The reaction O-H* + Ni(dmap)2 → O-Ni(dmap)* + Hdmap (Ni(dmap)2 = bis(1-dimethylamino-2-propoxo)nickel) at a full inhibitor layer of (dimethylamino)trimethylsilane (bound by SiMe3(NMe2) + H* → SiC3H9* + C2H7N; 0.7 per nm²) on methylated amorphous SiO₂ as a model for SiOCH, with 2.8 Si–CH₃ nm⁻² and 1.4 OH nm⁻² (1.45 nm² cell) was studied in HSE06-D3(BJ)//r²SCAN+rVV10 (remark: not checked against measurements; one patch of a glass that a learned potential made; the slab may have a lower form), where its reaction energy with the products still adsorbed, referenced to the separated reactants equals -0.29 eV and its overall reaction energy, separated reactants to separated products equals 0.43 eV.
HfCl4 adsorbed on a full inhibitor layer of pivalic acid (bound by tBuCOOH + OH* → C5H9O2* + H2O; 3.3 per nm²), less one molecule per cell, on amorphous HfO2 with 6.7 OH per nm² (1.19 nm² cell, gas at 10 Pa) was studied in transition-state theory on optB88-vdW//r²SCAN+rVV10 (remark: not checked against measurements; one patch of a glass that a learned potential made; with estimated vibrations), where its log₁₀ of the equilibrium fractional surface coverage of the undissociated molecule at 250 °C, reactions excluded equals 0.0.
Within transition-state theory on rev-vdW-DF2//r²SCAN+rVV10, H2 adsorbed on a full inhibitor layer of 1-hexyne (bound by BuCCH → C6H9* + ½ H2; 6.3 per nm²) on clean (0001) facet of Ru (1.57 nm² cell) (remark: r2SCAN+rVV10 missed its lab check on layers' densities and losses) is found to have a 150 °C rate constant for desorption as the intact molecule, as log10(k/s⁻¹) of 12.1, a 250 °C rate constant for desorption as the intact molecule, as log10(k/s⁻¹) of 12.0, a 350 °C rate constant for desorption as the intact molecule, as log10(k/s⁻¹) of 11.9 and a 450 °C rate constant for desorption as the intact molecule, as log10(k/s⁻¹) of 11.9.
Within r²SCAN+rVV10, the reaction MoCl5 → MoCl4* + Cl* at a full inhibitor layer of butanethiol (bound by BuSH → C4H9S* + ½ H2; 5.3 per nm²), less one molecule per cell, on W(110) with a (2×1) array of threefold-coordinated O adatoms at a coverage of 0.5 ML (1.70 nm² cell) (remark: not checked against measurements; a product has no bond to the surface, and might desorb; the reference layer relaxed to a lower form) is found to have a reaction energy with the products still adsorbed, referenced to the separated reactants of -1.81 eV.
Within rev-vdW-DF2//r²SCAN+rVV10, the reaction Ru(PhEt)(Et-chd) → Ru(PhEt)* + Et-chd* (Ru(PhEt)(Et-chd) = (1-ethyl-1,4-cyclohexadiene)(ethylbenzene)ruthenium) at a full inhibitor layer of pyridine (bound by pyridine → C5H4N* + ½ H2; 4.7 per nm²), less one molecule per cell, on clean (111) facet of Cu (1.48 nm² cell) (remark: not checked against measurements; a higher saddle may lie on the way; a spectator ligand has slipped on or left its metal; from a constrained structure, not a true saddle; the inhibitors move aside, over an unknown barrier) is found to have a transition-state energy referenced to the reactants at infinite separation of 2.80 eV, a transition-state energy relative to the adsorbed state of 3.61 eV and a shift of the transition-state energy by the inhibitor, inhibited less uninhibited surface, each at its best site of 2.59 eV.
Within RPBE//r²SCAN+rVV10, H2 adsorbed on a full inhibitor layer of trichloro(propyl)silane (bound by Si(nPr)Cl3 → SiC3H7Cl2* + Cl*; 1.7 per nm²) on bare TiN(100) (1.78 nm² cell) (remark: r2SCAN+rVV10 missed its lab check on layers' densities and losses) is found to have an energy of molecular adsorption, with negative values meaning bound of 0.03 eV.
The reaction O-H* + HfCl4 → O-HfCl3* + HCl at a full inhibitor layer of acetic acid (bound by AcOH + OH* → C2H3O2* + H2O; 4.5 per nm²), less one molecule per cell, on hydroxylated monoclinic ZrO2(-111), with 4.5 bridging OH per nm² (1.33 nm² cell, gas at 10 Pa) was studied in transition-state theory on ωB97M-V//r²SCAN+rVV10 (remark: not checked against measurements; with estimated vibrations), where its log10 of the net rate per site in s⁻¹ at 150 °C, ignoring competing reactions equals 1.3, its log10 of the net rate per site in s⁻¹ at 250 °C, ignoring competing reactions equals 3.8 and its log10 of the net rate per site in s⁻¹ at 350 °C, ignoring competing reactions equals 4.1.
The reaction O-[C3H9Si]* + InMe3 → O-InMe2* + [C3H9Si]Me (InMe3 = trimethylindium) at a full inhibitor layer of (dimethylamino)trimethylsilane (bound by SiMe3(NMe2) + H* → SiC3H9* + C2H7N; 2.7 per nm²), less one molecule per cell, on amorphous Al2O3 with 7.2 OH per nm² (1.11 nm² cell) was studied in HSE06-D3(BJ)//r²SCAN+rVV10 (remark: not checked against measurements; one patch of a glass that a learned potential made; the slab has a lower form), where its reaction energy with the products still adsorbed, referenced to the separated reactants equals -0.38 eV and its overall reaction energy, separated reactants to separated products equals 0.29 eV.
MoCl5 adsorbed on H/Ge(100)-(2×1) at one H per dimer atom (1.28 nm² cell) was studied in transition-state theory on HSE06-D3(BJ)//r²SCAN+rVV10 (remark: not checked against measurements; an electron probably moves on adsorption; its electronic state is in doubt), where its Arrhenius activation energy of molecular desorption at 250 °C equals 0.97 eV, its 150 °C rate constant for desorption as the intact molecule, as log10(k/s⁻¹) equals 5.4, its 250 °C rate constant for desorption as the intact molecule, as log10(k/s⁻¹) equals 7.6, its 350 °C rate constant for desorption as the intact molecule, as log10(k/s⁻¹) equals 9.1 and its 450 °C rate constant for desorption as the intact molecule, as log10(k/s⁻¹) equals 10.1.